At the r2SCAN meta-GGA level, intermetallic La2PtGa10 (I4/mmm, no. 139) shows an interband ε2 (3 eV) of 19 and an interband ε2 (5 eV) of 7.7.
At the HSE06 hybrid DFT level, Ac4SeS5 (Immm, no. 71) shows a theoretical band gap of 1.90 eV.
According to r2SCAN meta-GGA, intermetallic La2PdAl10 (I4/mmm, no. 139) has a shear modulus of 47.9 GPa, a Young's modulus of 120 GPa, a Poisson ratio of 0.25, a density of 4.13 g/cm³, a hydrostatic bulk modulus of 80.8 GPa and a universal anisotropy index of 0.06.
According to r²SCAN + SOC, the potassium gold iodide KAuI4 (P21/c, no. 14) has a valence spin splitting of 0.00 meV, a valence spin splitting coefficient α of 0.00 eV Å, a conduction spin splitting of 0.00 meV and a conduction spin splitting coefficient α of 0.00 eV Å.
According to r²SCAN + SOC, the strontium calcium silver chloride SrCaAg2Cl6 (R3, no. 146) has a r2SCAN gap with the coupling of 3.09 eV.
According to r2SCAN meta-GGA, the lanthanum nickel iridium phosphide La2NiIr3P4 (P-4m2, no. 115) has a formation energy of -1.10 eV/atom.
According to r²SCAN shifted to the HSE06 gap + SOC, the strontium bismuth neptunium oxide SrBiNpO6 (P-31c, no. 163) has a theoretical onset above band gap of 0.00 eV, an onset of direct absorption at 10 per μm of 3.62 eV, a direct absorption at 589 nm of 0.00 per μm and an efficiency of an ideal solar cell 0.5 μm thick by direct absorption of 9.3 %.
According to r2SCAN meta-GGA, the hafnium iron cobalt phosphide Hf4FeCoP2 (Pm, no. 6) (remark: metallic, and in good metals electrons carry most of the heat) has a bulk over shear modulus of 1.74, a longitudinal sound speed of 5.05 km/s, a transverse sound speed of 2.88 km/s, a mean sound speed of 3.20 km/s, a Debye temperature of 376 K and a minimum lattice thermal conductivity of 0.94 W/(m K).
According to r2SCAN meta-GGA, Zr5TiCo6 (C2/m) has a nearest neighbours (Ti–Co) of 2.51 Å and a nearest neighbours (Zr–Co) of 2.56 Å.
At the r2SCAN meta-GGA level, the copper iron selenide Cu2FeSe4 (Imma, no. 74) shows a volume of 19.8 Å³/atom.
According to r2SCAN meta-GGA, intermetallic MgCrRh2 (Fm-3m, no. 225) has a volume of 14.1 Å³/atom.
According to r2SCAN meta-GGA, intermetallic Sc4RhPt5 (C2/m, no. 12) has a plasma frequency of 3.26 eV, a rms Fermi velocity of 4.27 ×10⁵ m/s, a resistivity times mean free path of 21.2 ×10⁻¹⁶ Ω m², a lowest plasma frequency of 3.16 eV, a highest plasma frequency of 3.44 eV and a resistivity times mean free path along best axis of 19.2 ×10⁻¹⁶ Ω m².
At the r²SCAN+rVV10 level, the sodium tin telluride Na4SnTe4 (P212121, no. 19) shows a distance to the next valence band of 0.00 eV.
According to r²SCAN + SOC, TaCoNiGa (F-43m) has a magnetic anisotropy constant of 0.71 MJ/m³ and a magnetic anisotropy energy of 0.23 meV per magnetic atom.
At the r2SCAN meta-GGA level, ZnB9N (R-3m, no. 166) shows a shear modulus of 164 GPa, a Young's modulus of 393 GPa, a Poisson ratio of 0.20, a density of 3.42 g/cm³, a hydrostatic bulk modulus of 217 GPa and a universal anisotropy index of 0.19.
At the r²SCAN+rVV10 level, the sodium bismuth tin bromide NaBiSn2Br8 (P2/m, no. 10) shows a theoretical band gap of 2.10 eV.
At the r²SCAN+rVV10 shifted to the HSE06 gap level, the silver magnesium titanium selenide Ag2MgTiSe4 (I-4, no. 82) shows a refractive index at 589 nm (across c) of 3.13 and a refractive index at 589 nm (along c) of 3.04.
According to r2SCAN meta-GGA, Tm2Na2B2TeO10 (P21/c, no. 14) has a bulk modulus of 115 GPa.
According to r²SCAN+rVV10, the rubidium potassium aluminum antimonide RbK2AlSb2 (Ibam, no. 72) has a volume of 38.5 Å³/atom.
According to r²SCAN+rVV10, the thallium aluminum chromium telluride Tl2AlCr2Te6 (C2/m, no. 12) has a magnetisation of 0.20 T and a spin polarisation at Fermi level of 30 %.
According to r²SCAN+rVV10, the silver tantalum sulfide Ag3TaS4 (P-43m, no. 215) has a gap slope with pressure of 41.2 meV/GPa, a theoretical gap slope with log volume of -1.07 eV, a theoretical least direct gap slope with log volume of 0.73 eV and a hydrostatic bulk modulus of 26.0 GPa.
According to r2SCAN meta-GGA, intermetallic Pd2CuZn3 (P4/mmm, no. 123) has a resistivity times mean free path along worst axis of 10.6 ×10⁻¹⁶ Ω m².
According to r2SCAN meta-GGA, the 155Gd Mössbauer spectrum of gadolinium iron silicide Gd2Fe3Si5 (P4/mnc, no. 128) has an isomer shift against a source in SmPd3 (Gd) of 0.50 mm/s, a quadrupole coupling (Gd) of 3.59 mm/s and a field gradient Vzz (Gd) of 8.17 ×10²¹ V/m².
According to r2SCAN meta-GGA, intermetallic BaIrIn3 (I4mm, no. 107) has a plasma frequency of 4.49 eV, a rms Fermi velocity of 5.76 ×10⁵ m/s, a resistivity times mean free path of 15.1 ×10⁻¹⁶ Ω m², a lowest plasma frequency of 3.90 eV, a highest plasma frequency of 4.77 eV and a resistivity times mean free path along best axis of 13.1 ×10⁻¹⁶ Ω m².
According to r2SCAN meta-GGA, Sr3Ir4Ga2 (C2/m) has an interband ε2 (3 eV) of 12 and an interband ε2 (5 eV) of 5.5.
According to r2SCAN meta-GGA, intermetallic Sr2Ag3 (Cmcm, no. 63) has an absorption of a small sphere in water (400 to 700 nm) of 36 μm²/μm³ and an absorption of a small sphere in water (700 to 1350 nm) of 7.3 μm²/μm³.
At the r2SCAN meta-GGA level, Y2Mg3Zn2 (C2/m) (remark: metallic, and in good metals electrons carry most of the heat) shows a bulk over shear modulus of 2.85, a longitudinal sound speed of 4.31 km/s, a transverse sound speed of 2.11 km/s, a mean sound speed of 2.36 km/s, a Debye temperature of 247 K and a minimum lattice thermal conductivity of 0.58 W/(m K).
At the r²SCAN+rVV10 level, the francium bismuth bromide Fr4BiBr (C2/c, no. 15) shows a mean Bader basin volume (Fr) of 52.0 Å³, a mean Bader basin volume (Bi) of 79.1 Å³ and a mean Bader basin volume (Br) of 41.0 Å³.
According to r²SCAN+rVV10, the strontium indium sulfide Sr2InS4 (P-1, no. 2) has a shear modulus of 20.0 GPa, a Young's modulus of 51.6 GPa, a Poisson ratio of 0.29, a density of 3.95 g/cm³, a hydrostatic bulk modulus of 41.0 GPa and a universal anisotropy index of 1.0.
According to r2SCAN meta-GGA, Pd2GaAl (P21) has a quadrupole coupling size (Al) of 6.74 MHz and a highest NQR line (Al) of 2.01 MHz.
At the r2SCAN meta-GGA level, RhIr2Pt (R3m) shows an absorption of a small sphere in water (400 to 700 nm) of 7.3 μm²/μm³ and an absorption of a small sphere in water (700 to 1350 nm) of 1.5 μm²/μm³.
At the r²SCAN+rVV10 level, C10H5BrO3 (P-1) shows an electron mass (at 14° from c) of 2.7 m_e, an electron mass (at 18° from the normal to the ac plane) of 4.0 m_e and an electron mass (at 15° from a) of 17 m_e.